Calculated properties

When FeLiTe2 (space group #122) is calculated with r²SCAN+rVV10, the largest atomic magnetic moment is 3.45 μ_B, the magnetization is 0.00 T and the E(lowest non-FM order) − E(FM) is -416 meV per magnetic atom.
When beta-Ni3Sb (space group Fm-3m) is calculated with r²SCAN, the computed Eg is 0.00 eV.
We ran r²SCAN+U on Mn4Li5O10 (space group #1) and found that its mass density is 4.06 g cm⁻³ and its formation energy with respect to competing phases is 47 meV/atom.
We ran r²SCAN+U on FeF3 (space group #155) and found that its formation energy is -2.58 eV atom⁻¹. Experiment gives FeF3 (trigonal, R-3c) a formation enthalpy of -1042 kJ/mol.
We ran HSE on elpasolite YNaCs2Br6 (space group #225) and found that its magnetic moment is 0.00 Bohr magnetons per atom.
When ordered Rb0.5Na0.5FeO2 (space group #20) is calculated with GGA-PBE, the largest atomic magnetic moment is 3.19 μ_B, the magnetization is 0.00 T and the E(lowest non-FM order) − E(FM) is -650 meV per magnetic atom.
When Fe2CoAl2 (space group I4/mmm) is calculated with r²SCAN, the formation energy is -0.31 eV atom⁻¹.
When DyLi5S4 (space group #160) is calculated with r²SCAN, the mass density is 2.96 g cm⁻³ and the formation energy with respect to competing phases is 41 meV/atom.
We ran GGA-PBE on RhMnTe (space group #216) and found that its largest atomic magnetic moment is 3.79 μ_B, its magnetization is 0.80 T, its abs((N_↑ − N_↓)/(N_↑ + N_↓)) at EF is 86 % and its E(lowest non-FM order) − E(FM) is 97 meV per magnetic atom.
When BeLi2S2 (space group #33) is calculated with GGA-PBE, the mass density is 1.95 g cm⁻³, the formation energy with respect to competing phases is 108 meV/atom and the cohesive energy per atom is 3.75 eV atom⁻¹.
We ran HSE06 with spin-orbit coupling on Al2ZnS4 (space group #227) and found that its computed Eg is 3.44 eV. Measurements on Al2ZnS4 (Fd-3m) find a band gap of 3.42 eV (spinel).
When MgAgF3 (space group #167) is calculated with r²SCAN, the cell volume per atom is 11.9 Å^3/atom.